{"compound": "HfSnSe4", "space_group": "C2/m", "method": "r2SCAN+rVV10", "lattice constant a [Å]": 13.97, "lattice constant b [Å]": 3.777, "lattice constant c [Å]": 6.653, "density [g/cm³]": 6.521, "mean distance to the nearest neighbour [Å]": 2.682, "β of the conventional cell [°]": 117.2}
{"compound": "ordered Sn0.25Si0.75", "space_group": "C2/m", "method": "hybrid DFT (HSE06)", "lattice constant a [Å]": 13.40, "lattice constant b [Å]": 4.041, "lattice constant c [Å]": 6.991, "density [g/cm³]": 3.612, "mean distance to the nearest neighbour [Å]": 2.409, "β of the conventional cell [°]": 99.59}
{"compound": "Sr2CaAl", "space_group": "P4mm", "method": "DFT (PBEsol)", "lattice constant a [Å]": 3.903, "lattice constant c [Å]": 9.893, "density [g/cm³]": 2.670, "mean distance to the nearest neighbour [Å]": 3.432}
{"compound": "NaPtPS4", "space_group": "I4/mcm", "system": "at 1.5 GPa", "method": "DFT (r2SCAN)", "lattice constant a [Å]": 7.097, "lattice constant c [Å]": 12.39, "density [g/cm³]": 4.015, "mean distance to the nearest neighbour [Å]": 2.233, "shortest distance from Pt to its first shell of neighbours [Å]": 2.323, "longest distance from Pt to its first shell of neighbours [Å]": 2.323}